Lu$_{6}$Ga$_{2}$N in Fm-3m | DFT-HSE06 | calculated band gap E$_{g}$: 0.0 eV
IrCo$_{2}$Cu$_{2}$Al$_{5}$ in C2/m | DFT-r2SCAN | heat of formation: -0.4 eV atom⁻¹
Ta$_{3}$W$_{3}$Ti$_{2}$ in Immm | EAM (force field) | average volume per atom: 17 Å3/atom
MnCo$_{2}$Mg$_{3}$ in P4/mmm | DFT-PBEsol | electronic DOS in a window of about ±0.2 eV centered on the Fermi energy: 1.127 states/eV per atom | DOS spin polarization near E$_{F}$: -70.98 % | shear modulus (VRH average): 32.88 GPa | Hill Young's modulus E$_{H}$: 87.34 GPa | elastic stiffness constant C$_{11}$: 93.05 GPa | elastic stiffness constant C$_{12}$: 87.57 GPa